Calculated properties

formula  symmetry  theory  remark  electron effective mass m* [mₑ]
monoclinic S₂Se₄Sn₃  C2/m  rev-vdW-DF2  doubtful  0.30
tetragonal Ag₄Cl₅Na  I4/mmm  mTASK  -  0.35